First-principles data

With transition-state theory on r2SCAN+rVV10 (no better than guessing on published processes), we obtain for the initial uptake of bis(ethylcyclopentadienyl)ruthenium after the inhibitor hexafluoroacetylacetone (enol) (100 Pa; a full layer wherever it stays) on bare Cu(111) versus methylated amorphous SiO2 (a model of SiOCH), with 2.8 Si-CH3 and 1.4 OH per nm² (precursor at 10 Pa) (remark: this method missed its lab check on sticking probabilities; first steps on ideal surfaces, not a film's selectivity; one patch of a glass that a learned potential made; the limits are for a further step that takes 1 s or no time; the slab may have a lower form; this approach missed its lab check on selectivity; uptake on Cu(111) may be too high; uptake on SiOCH may be too high) a minimum log10 ratio of the uptake rate on Cu(111) to that on SiOCH at 150 °C of 6.0 and an upper limit of log10(R_Cu(111)/R_SiOCH) for uptake at 150 °C of 9.9.